Computed values

crystal	symmetry	system	functional	result
alpha-quartz SiO2	P3221	C on O's site next to C on O's site, charge -1, C1 symmetry, local vibrational mode: the 2nd highest of 2, shared by the defect's C and C, in a phonon gap	r2SCAN	angle of the motion from the c axis (for the other of the defect's two C) 33 degrees
wurtzite ZnO	-	magnesium–hydrogen defect pair (Mg<sub>Zn</sub>–H<sub>i</sub>), charge +1, Cs symmetry, local vibrational mode: the 7th highest of 7 found about its light atoms, in a phonon gap	r2SCAN	angle of the motion from the c axis (for the defect's Mg) 44 degrees